Simulation summary

The (101̄0) facet of HfRhGe (hafnium rhodium germanide) in P6̄2m, #189 (d_slab = 22.7 Å) was studied in PET-OMat-S (machine-learned potential), where its surface energy equals 2.05 J/m².